## ZnMgSeS [#1], (001) plane strained biaxially by -2.4%
B3LYP results
theoretical minimum direct energy gap: 3.233 eV

## TiZrSi2O8 [#71]
TPSS results
theoretical minimum direct energy gap: 1.383 eV

## BeZn2CdSeTe3 [Pm], at 8 GPa
PBEsol results
theoretical minimum direct energy gap: 1.056 eV

## YRbSeTe [#160]
HSE06 results
theoretical minimum direct energy gap: 3.072 eV